Calculated properties

AlMg3Pt4 in I4/mmm, tetragonal by r2SCAN → formation energy from the elements -1.0 eV per atom